Computed values

rhombohedral HfTiC2 (space group R-3m), (10-14) facet / RPBE / ΔE_O (RPBE) -0.02 eV
orthorhombic Hf4BN2 (space group Cmcm) / RPBE / ΔE_O (RPBE) -3.10 eV
Mo2N (space group I41/amd), (001) surface / RPBE / ΔE_O (RPBE) -0.33 eV
monoclinic Sr7Pd4 (space group C2/m), (100) facet, slab: large / RPBE / ΔE_O (RPBE) -2.06 eV
ScNi5 (space group P6/mmm), (0001) surface, slab: large / RPBE / ΔE_O (RPBE) -0.847 eV
AlB2-type tantalum diboride (space group P6/mmm), (10-11) facet / RPBE / ΔE_O (RPBE) -1.19 eV
Fe2AlB2 MAB phase, (111) facet / RPBE / ΔE_O (RPBE) -0.772 eV
hexagonal CsMo3S3 (space group P63/m), (0001) facet, slab: large / RPBE (remark: relaxed again to a volume 10% larger than its try's) / ΔE_O (RPBE) -1.51 eV